ScInO3 in P63cm, no. 185 was studied in HSE06, where its calculated smallest direct band-gap energy E_g,dir equals 3.66 eV.

TlVS2 in Amm2, no. 38 was studied in r2SCAN, where its V/N equals 19.8 Å3/atom.

Ba6ZrS8 in Fm-3m was studied in HSE06, where its calculated smallest direct band-gap energy E_g,dir equals 3.17 eV, its calculated E_g (with SOC) equals 3.13 eV, its mass density equals 3.94 g cm⁻³ and its decomposition energy (negative if stable) equals 18 meV atom⁻¹.

Within r²SCAN+rVV10, RaZnBi2 in I4/mmm is found to have a photon-energy span of the hyperbolic band of 1.00 eV, a chroma C* of 12, a L* colour parameter of 70, a CIELAB a* of -2, a b* of -11 and a smallest eigenvalue of the plasma frequency tensor of 0.52 eV.

Ba2InSbTe5 in Pnma, no. 62 was studied in r²SCAN+rVV10 with independent particles and HSE06's gap, where absorption reaches 1 per μm (remark: by direct transitions alone, 0.34 eV above the indirect gap), where its photon energy at which the absorption coefficient reaches 1 μm⁻¹ equals 1.57 eV.

Within HSE06, Mg2InSbN4 in Pc, no. 7 (temperature: 300) is found to have a maximum directional lattice thermal conductivity κ_lat at T = 300 K (BTE with HSE06 force constants) of 43.19 W/(m·K), an orientation-averaged phonon thermal conductivity at 300 K excluding phonon-isotope scattering (BTE with the HSE06 hybrid functional) of 39.83 W/(m·K), a four-phonon scattering fraction for heat-carrying phonons at 300 K (BTE, HSE06) of 2.7 %, a mean free path above which phonons carry half of the heat at 300 K (Boltzmann transport, HSE06) of 332.3 nm, a κ_L along a at 300 K (HSE06, BTE) of 35.36 W/(m·K) and a lattice contribution to the thermal conductivity along b at 300 K (Boltzmann transport, HSE06 hybrid functional) of 39.03 W/(m·K).

Sc2Ir in Fd-3m, no. 227 was studied in Meep, on r²SCAN, where its extinction ratio of the wire-grid polariser at a wavelength of 365 nm equals 32.4 dB and its wire-grid polarizer transmittance at 365 nm equals 65 %.

Rh3Sn in P63/mmc, no. 194 was studied in r2SCAN, where its mass density equals 11.74 g cm⁻³, its decomposition energy (negative if stable) equals 21 meV atom⁻¹, its crystal binding energy relative to isolated atoms equals 5.16 eV/atom and its DOS at E_F equals 0.79 per eV per atom.

Within r²SCAN+rVV10, RuAsP in P2/m, no. 10 is found to have a modulus of rigidity (G) of 135 GPa and a Young's modulus of 326 GPa.

InSb2Te in P-3m1 was studied in LDA, where its formation energy from the elements equals -0.10 eV/atom.

The (041) surface of Au2AsP2 in C2/m was studied in r2SCAN, where its E_surf equals 0.81 J/m².

Within r2SCAN, Mo2CrIr5 in Amm2 is found to have a net magnetic moment μ of 0.00 μB per atom.

Within r²SCAN+rVV10, In4(P2S6)3 in P21/c, no. 14 is found to have a r2SCAN BTE mean free path Λ_50 at 50% thermal conductivity accumulation at 300 K of 57.6 nm, an average lattice thermal conductivity κ_L at 300 K without isotope scattering (Boltzmann transport equation, r2SCAN) of 2.07 W/(m·K) and a four-phonon (4ph) share of scattering among the phonons responsible for heat transport at 300 K from the Peierls–Boltzmann equation in r2SCAN of 7.4 %.

ScPO4 in Cmcm was studied in Boltzmann equation in the hybrid HSE06, where its off-diagonal share of the phonon thermal conductivity at 300 K calculated with HSE06 equals 3.95 %, its ratio of largest to smallest principal lattice thermal conductivity at 300 K from the phonon Boltzmann equation at the HSE06 level equals 1.70, its phonon thermal conductivity κ_ph in the direction where it is lowest, from the Boltzmann equation with HSE06 at 300 K equals 6.74 W/(m·K), its mean fractional phonon linewidth ⟨Γ/ω⟩ at T = 300 K from HSE06 equals 1.8 % and its average lattice thermal conductivity at 300 K from the Boltzmann transport equation (HSE06) equals 9.08 W/(m·K).

Sr2OSe in Pmmn, no. 59 was studied in HSE06, where its calculated band gap equals 3.21 eV.

Within r2SCAN, MnCo5Ga2 in P4/mmm is found to have a net magnetic moment μ of 1.28 μB per atom.